Simulation summary

amorphous phase of In-Ga-Zn-O with 10:1:1 cation stoichiometry, O atom (bonded to 3 In and 1 Zn; 3.64 Å from the defect) at interstitial H (charge -1; as a hydroxyl; nearest metals In at 2.6 Å, Ga at 2.7 Å, In at 2.7 Å, In at 3.1 Å and Zn at 3.2 Å) / HSE06 on r²SCAN geometries (remark: such values missed their lab check; a learned potential made the glass; metals trap two of the electrons, and in HSE06 such forms are almost never as stable as charge +1; includes a lasting rearrangement of the glass; the sign means little, as η is near 1) / ¹⁷O quadrupolar coupling constant C_Q 2.15 MHz
2H-WSe2 [P63/mmc], Ag on W's site, in the growth that favours it most, with chemical potentials relative to the elements of -0.16 eV for Ag and -1.74 eV for W / r²SCAN+rVV10 with HSE06 band edges (remark: a lower state may be missing; the defect may not keep this charge in a larger cell; not checked against measurements) / charge-state +2 formation energy (EF at the VB maximum) 3.90 eV
cubic GaP [F-43m], shear displacement of 1/2[1-10] across the (111) slip plane, on the shuffle plane, electron density ne = 10×10²⁰ /cm³ (free carriers) / r²SCAN (remark: not checked against measurements) / γus (normal relaxation only) 1211 mJ/m² / normalized displacement at the GSFE curve maximum, with atoms relaxed only normal to the fault plane 0.5 / theoretical shear strength from the maximum slope of the γ-surface slip path, with relaxation only perpendicular to the slip plane 10.21 GPa
HNMe2 adsorbed on hydroxylated β-Ga2O3(010), with 5.8 terminal OH and 5.8 bridging OH per nm², coverage 0.73 per nm², intact / HSE06-D3//r²SCAN+rVV10 (remark: not checked against measurements) / E_ads (negative for stable adsorption) -1.18 eV
reaction MoH2Cp2* → MoH2(cyclo[CCHCHCHCH])(Cp)* + H* on Mo(321) / harmonic transition-state theory on optB88-vdW//rev-vdW-DF2 (remark: the same calculation in rev-vdW-DF2 missed its lab check on barriers; it probably has a faster way to split) / lg(k_fwd/s⁻¹) at 200 °C 7.5 / lg(k_fwd/s⁻¹) at 300 °C 8.3 / lg(k_fwd/s⁻¹) at 400 °C 8.8 / log10 of the site-normalized backward rate constant in s⁻¹ at unit coverages, 300 °C -3.6 / log₁₀ of the surface reaction probability per collision from the gas phase at 300 °C 0.0
β-Si3N4(0001) slab carrying 6.0 OH and 6.0 NH per square nanometer, recoil ejection of NH from the surface, center-of-mass impulse on NH along the outward normal, with its N atom 1.35 Å below the highest atom and 2 N-Si bonds to the substrate, cell area 1.50 nm², T = 0 K / HSE06 on r²SCAN geometries (remark: not checked against measurements) / energy to remove a neutral NH fragment to infinity without any relaxation 7.52 eV
asymmetric 48.2° grain boundary (5 -7 1)/(-1 -1 1) (Σ15) in fluorite NiSi2 / r²SCAN (remark: not checked against measurements) / interfacial energy of the grain boundary 0.95 J/m²
aqueous oxidation of the Si-Si bond of SiH-Si across the dimer of a nine-atom cage cut from Si(100) and capped with H (a cluster model of silicon) by peracetic acid, 3 additional explicit water molecules, 1 M etchant, single-step oxidation / ωB97M-V/C-PCM//B3LYP-D4 (remark: this method missed its lab check) / Gibbs free energy of the reactant complex relative to the separated reactants at 25 °C 37.4 kJ mol⁻¹ / Gibbs energy of the transition state relative to the separated reactants (2 Si-O bonds form, Si-Si breaks, O-O breaks and 4 H transfers, 25 °C) 126.5 kJ/mol / Gibbs energy ΔG of the post-reactive complex relative to the reactants at infinite separation (25 °C) -447.1 kJ mol⁻¹
single N-for-O substitution in an amorphous oxide with cation composition In:Ga:Zn = 2:1:1, on a host O site, original nearest neighbours Ga (1.83 Å), Ga (1.88 Å) and In (2.12 Å) / r²SCAN (remark: a learned potential made the glass; not checked against measurements, and a related check on crystals missed; a single hole may be bound too weakly; one site in one model) / charge-state transition level (+/0) under the CBM 0.46 eV / charge-state transition level (0/-) under the CBM 0.53 eV / charge-state transition level (+/0) referenced to the VBM 0.78 eV / charge-state transition level (0/-) referenced to the VBM 0.72 eV
rock salt Al0.83Sc0.17N with Y on 8.33% of the cation sites, stress-free, one quasi-random Al36Sc8Y4N48 cell / r²SCAN (remark: not checked against measurements) / unit-cell edge length a 4.224 Å
cubic rocksalt (B1) AlN with 16.7% scandium substitution on the cation sublattice, zero external stress, random alloy modelled by one Al40Sc8N48 SQS / PBEsol (remark: the same calculation in r2SCAN+rVV10 missed its lab check) / ΔE relative to wurtzite 108.7 meV per formula unit
N substituting for O, with extra H, close to the interface of amorphous Al2O3 with bixbyite-type In2O3(001), distance to interface 1: 7.2 Å, bixbyite In2O3 side / r²SCAN (remark: one site in one model; not checked against measurements) / energy released on binding a free H atom, with the defect in charge state 0 both before and after 4.19 eV / E_bind(H) (isolated-atom reference, exothermic positive, EF at midgap of bixbyite In2O3) 4.19 eV / binding energy relative to an isolated H atom with the Fermi level at the conduction band minimum of bixbyite In2O3 (positive = bound) 3.82 eV